Simulation summary

## a (110) superlattice of perovskite BaTiO3 and BaSnO3, 2 and 2 cation planes in turn, stress-free, space group Pma2, pseudocubic axes a ≤ b
DFT (LDA) results
remark: not checked against measurements
average polar displacement of Ti along a: 0.000 Å
mean Ti polar displacement along the b axis: 0.000 Å
average c-axis polar displacement of titanium atoms: 0.147 Å

## perovskite CaTiO$_3$ with 2 substitutional Na_Ca and 1 V_O in 8 formula units, lowest arrangement found, stress-free, space group P1, pseudocubic axes a ≤ b ≤ c
DFT (LDA) results
remark: not checked against measurements; the perovskite cell's tilts and polarity may come from its cation order; includes local shifts around the defects
average polar displacement of Ti along a: 0.032 Å
mean Ti polar displacement along the b axis: 0.066 Å
average c-axis polar displacement of titanium atoms: 0.009 Å

## perovskite (CaTiO$_3$)_8 containing 2 Ca-site Na and 2 Ti-site Ta, one quasi-random cell, stress-free, space group P1, pseudocubic axes a ≤ b ≤ c
DFT-PBEsol results
remark: not checked against measurements; the perovskite cell's tilts and polarity may come from its cation order; includes local shifts around the defects
average polar displacement of Ti along a: 0.004 Å
mean Ti polar displacement along the b axis: 0.028 Å
average c-axis polar displacement of titanium atoms: 0.108 Å

## perovskite CaTiO3 with 1 Na for Ca and 1 Nb for Ti in 8 formula units, one quasi-random cell, stress-free, space group P1, pseudocubic axes a ≤ b ≤ c
DFT-PBEsol results
remark: not checked against measurements; the perovskite cell's tilts and polarity may come from its cation order; includes local shifts around the defects
average polar displacement of Ti along a: 0.020 Å
mean Ti polar displacement along the b axis: 0.017 Å
average c-axis polar displacement of titanium atoms: 0.080 Å